First-principles data

At the optB88-vdW//rev-vdW-DF2 level, a cyclopentadienyl (Cp) adlayer on Al/Ni-terminated NiAl(110) (lateral cell area: 1.64 nm²) (remark: not checked against measurements; a forced packing, past saturation) shows a mean energy of formation per adsorbate from CH4(g) and H2(g) at 6.1 per nm² of 6.64 eV.
At the rev-vdW-DF2 level, C-adatom-covered ε-TaN(10-11) (N-terminated) (lateral cell area: 1.12 nm²) (remark: not checked against measurements) shows a mean energy of formation per adsorbate from CH4(g) and H2(g) at 0.9 per nm² of 1.76 eV and a mean energy of formation per adsorbate from CH4(g) and H2(g) at 3.6 per nm² of 1.87 eV.
According to optB88-vdW//rev-vdW-DF2, Si-covered Cu(111) surface (atomic Si adlayer) (lateral cell area: 0.9 nm²) has a mean energy of formation per adsorbate from SiH4(g) and H2(g) at 1.1 per nm² of 0.42 eV, a mean energy of formation per adsorbate from SiH4(g) and H2(g) at 13.3 per nm² of -0.24 eV and a mean energy of formation per adsorbate from SiH4(g) and H2(g) at 14.4 per nm² of -0.23 eV.
According to r2SCAN+rVV10//rev-vdW-DF2, a layer of H adatoms on Si-terminated ZrSi2(021) (lattice parameters c < a < b) (lateral cell area: 0.92 nm²) (remark: not checked against measurements; the surface itself rearranges) has an E_f per adsorbate at 10.9 nm⁻² (average, referenced to H2(g)) of -0.27 eV, an E_f per adsorbate at 15.3 nm⁻² (average, referenced to H2(g)) of -0.21 eV and an E_f per adsorbate at 22.9 nm⁻² (average, referenced to H2(g)) of -0.10 eV.
At the r2SCAN+rVV10//rev-vdW-DF2 level, SiCl adlayer on Si-terminated C54-TiSi2(111) (lateral cell area: 1.36 nm²) (remark: not checked against measurements) shows a coverage-dependent average formation energy per adsorbate, θ = 0.7 nm⁻², relative to SiH4, HCl and H2 in the gas phase of -0.91 eV and a coverage-dependent average formation energy per adsorbate, θ = 7.3 nm⁻², relative to SiH4, HCl and H2 in the gas phase of -1.19 eV.
At the r2SCAN+rVV10//rev-vdW-DF2 level, an adlayer of atomic Al on Ir(211) (1.09 nm² cell) (remark: not checked against measurements; lies above a mixture of thinner and denser layers in rev-vdW-DF2) shows an E_f per adsorbate at 9.1 nm⁻² (average, referenced to bulk Al) of -1.92 eV, an E_f per adsorbate at 11.9 nm⁻² (average, referenced to bulk Al) of -1.69 eV and an E_f per adsorbate at 12.8 nm⁻² (average, referenced to bulk Al) of -1.56 eV.
According to rev-vdW-DF2, O/PtSi(011), Si-terminated, axes b < a < c (lateral cell area: 1.58 nm²) (remark: not checked against measurements; the surface itself rearranges; may be far too high, as forms that rebuild the surface were set aside) has an E_f per adsorbate at 7.6 nm⁻² (average, referenced to O2(g)) of -2.95 eV and an E_f per adsorbate at 10.8 nm⁻² (average, referenced to O2(g)) of -2.82 eV.
At the r2SCAN+rVV10//rev-vdW-DF2 level, adsorbed OH on the Al/Co-terminated (110) surface of CoAl (lateral cell area: 0.91 nm²) (remark: not checked against measurements; the surface itself rearranges; the energy of spin polarization is rev-vdW-DF2's; the program warned about an electronic state; the slab's lower magnetic state isn't used) shows a mean energy of formation per adsorbate from H2O(g) and H2(g) at 13.2 per nm² of -0.95 eV.
According to optB88-vdW//rev-vdW-DF2, an adlayer of MoCp on Mo/Si-terminated tetragonal MoSi2(110) (1.25 nm² cell) (remark: not checked against measurements; at best metastable in rev-vdW-DF2) has a mean formation energy per adsorbate at 4.0 per nm², against Mo(s), CH4(g) and H2(g) of 5.34 eV.
At the optB88-vdW//rev-vdW-DF2 level, a Me-amd adlayer on Ru(10-11) (1.59 nm² cell, Me-amd: N,N'-dimethylacetamidinate) (remark: not checked against measurements; a forced packing, past saturation) shows a coverage-dependent average formation energy per adsorbate, θ = 4.4 nm⁻², relative to CH4, NH3 and H2 in the gas phase of 3.45 eV.
At the r2SCAN+rVV10//rev-vdW-DF2 level, Si(ads) on NiSi2(111) with Si termination (lateral cell area: 1.15 nm²) (remark: not checked against measurements) shows a mean energy of formation per adsorbate from SiH4(g) and H2(g) at 0.9 per nm² of 0.02 eV, a mean energy of formation per adsorbate from SiH4(g) and H2(g) at 2.6 per nm² of 0.08 eV, a mean energy of formation per adsorbate from SiH4(g) and H2(g) at 7.8 per nm² of 0.00 eV and a mean energy of formation per adsorbate from SiH4(g) and H2(g) at 15.6 per nm² of -0.02 eV.
At the RPBE//rev-vdW-DF2 level, P-covered Ni(111) surface (atomic P adlayer) (lateral cell area: 0.85 nm²) (remark: not checked against measurements) shows a mean energy of formation per adsorbate from PH3(g) and H2(g) at 16.5 per nm² of -0.45 eV and a mean energy of formation per adsorbate from PH3(g) and H2(g) at 18.9 per nm² of -0.28 eV.
According to optB88-vdW//rev-vdW-DF2, an adlayer of atomic H on Si-terminated CoSi2(111) (1.12 nm² cell) (remark: not checked against measurements; lies above a mixture of thinner and denser layers in rev-vdW-DF2) has an E_f per adsorbate at 8.1 nm⁻² (average, referenced to H2(g)) of -0.23 eV.
According to optB88-vdW//rev-vdW-DF2, Cl adlayer on the mixed Al/Ru-terminated RuAl(110) surface (lateral cell area: 1.01 nm²) (remark: not checked against measurements) has an E_f per adsorbate at 10.9 nm⁻² (average, referenced to Cl2(g)) of -1.78 eV and an E_f per adsorbate at 11.8 nm⁻² (average, referenced to Cl2(g)) of -1.65 eV.
According to rev-vdW-DF2, adsorbed CH3C on the Hf/N-terminated (100) surface of HfN (lateral cell area: 1.03 nm²) (remark: not checked against measurements; the program warned about an electronic state) has a mean energy of formation per adsorbate from CH4(g) and H2(g) at 6.8 per nm² of 2.78 eV, a mean energy of formation per adsorbate from CH4(g) and H2(g) at 7.8 per nm² of 2.86 eV, a mean energy of formation per adsorbate from CH4(g) and H2(g) at 8.8 per nm² of 2.93 eV and a mean energy of formation per adsorbate from CH4(g) and H2(g) at 9.7 per nm² of 3.07 eV.
According to r2SCAN+rVV10//rev-vdW-DF2, adsorbed NH on the N/Ti-terminated (100) surface of TiN (lateral cell area: 1.07 nm²) (remark: not checked against measurements; lies above a mixture of thinner and denser layers in rev-vdW-DF2) has a mean energy of formation per adsorbate from NH3(g) and H2(g) at 5.6 per nm² of 0.77 eV.
At the rev-vdW-DF2 level, a layer of Al adatoms on the Al/Ir-terminated (110) surface of IrAl (lateral cell area: 1.02 nm²) (remark: not checked against measurements; lies above a mixture of thinner and denser layers in rev-vdW-DF2) shows an E_f per adsorbate at 5.9 nm⁻² (average, referenced to bulk Al) of -0.59 eV and an E_f per adsorbate at 7.8 nm⁻² (average, referenced to bulk Al) of -0.51 eV.
According to r2SCAN+rVV10//rev-vdW-DF2, F-covered Mo(321) surface (atomic F adlayer) (lateral cell area: 1.11 nm²) (remark: may be too high, as it was run without spin) has an E_f per adsorbate at 17.1 nm⁻² (average, referenced to F2(g)) of -4.13 eV and an E_f per adsorbate at 18.0 nm⁻² (average, referenced to F2(g)) of -4.07 eV.
At the r2SCAN+rVV10//rev-vdW-DF2 level, I/Al3Ta(110) adlayer system with atomic I on the Al termination (lateral cell area: 1.4 nm²) (remark: not checked against measurements; at best metastable in rev-vdW-DF2; may be far too high, as forms that rebuild the surface were set aside) shows an E_f per adsorbate at 7.9 nm⁻² (average, referenced to I2(g)) of -1.26 eV.
According to optB88-vdW//rev-vdW-DF2, surface-bound HCOO on the (111) facet of rhodium (lateral cell area: 1.01 nm²) has a coverage-dependent average formation energy per adsorbate, θ = 1.0 nm⁻², relative to H2O, CH4 and H2 in the gas phase of 0.98 eV, a coverage-dependent average formation energy per adsorbate, θ = 3.0 nm⁻², relative to H2O, CH4 and H2 in the gas phase of 0.94 eV, a coverage-dependent average formation energy per adsorbate, θ = 5.0 nm⁻², relative to H2O, CH4 and H2 in the gas phase of 0.95 eV, a coverage-dependent average formation energy per adsorbate, θ = 6.0 nm⁻², relative to H2O, CH4 and H2 in the gas phase of 0.95 eV, a coverage-dependent average formation energy per adsorbate, θ = 7.0 nm⁻², relative to H2O, CH4 and H2 in the gas phase of 0.96 eV and a coverage-dependent average formation energy per adsorbate, θ = 7.9 nm⁻², relative to H2O, CH4 and H2 in the gas phase of 1.00 eV.
According to rev-vdW-DF2, N adlayer on the mixed Ni/Si-terminated NiSi(111) surface (lateral cell area: 1.16 nm²) (remark: not checked against measurements; the surface itself rearranges; lies above a mixture of thinner and denser layers in rev-vdW-DF2) has an E_f per adsorbate at 8.6 nm⁻² (average, referenced to N2(g)) of -0.62 eV and an E_f per adsorbate at 12.1 nm⁻² (average, referenced to N2(g)) of -0.53 eV.
According to r2SCAN+rVV10//rev-vdW-DF2, an adlayer of N(CH3)2 on Si-terminated tetragonal WSi2(112) (1.24 nm² cell) (remark: not checked against measurements) has a coverage-dependent average formation energy per adsorbate, θ = 0.8 nm⁻², relative to CH4, NH3 and H2 in the gas phase of 0.71 eV, a coverage-dependent average formation energy per adsorbate, θ = 1.6 nm⁻², relative to CH4, NH3 and H2 in the gas phase of 0.70 eV, a coverage-dependent average formation energy per adsorbate, θ = 2.4 nm⁻², relative to CH4, NH3 and H2 in the gas phase of 0.75 eV, a coverage-dependent average formation energy per adsorbate, θ = 3.2 nm⁻², relative to CH4, NH3 and H2 in the gas phase of 0.78 eV, a coverage-dependent average formation energy per adsorbate, θ = 4.0 nm⁻², relative to CH4, NH3 and H2 in the gas phase of 0.84 eV and a coverage-dependent average formation energy per adsorbate, θ = 4.8 nm⁻², relative to CH4, NH3 and H2 in the gas phase of 0.91 eV.
According to optB88-vdW//rev-vdW-DF2, an adlayer of CH3O on Sc/Si-terminated ScSi(010) (axes c < a < b) (1.16 nm² cell) (remark: not checked against measurements; the program warned about an electronic state) has a coverage-dependent average formation energy per adsorbate, θ = 4.3 nm⁻², relative to CH4, H2O and H2 in the gas phase of -0.88 eV, a coverage-dependent average formation energy per adsorbate, θ = 6.0 nm⁻², relative to CH4, H2O and H2 in the gas phase of -0.82 eV and a coverage-dependent average formation energy per adsorbate, θ = 6.9 nm⁻², relative to CH4, H2O and H2 in the gas phase of -0.80 eV.
According to RPBE//rev-vdW-DF2, surface-bound CH2CHCH2 on the (111) facet of platinum (lateral cell area: 1.29 nm²) (remark: a forced packing, past saturation) has a mean energy of formation per adsorbate from CH4(g) and H2(g) at 7.0 per nm² of 4.42 eV.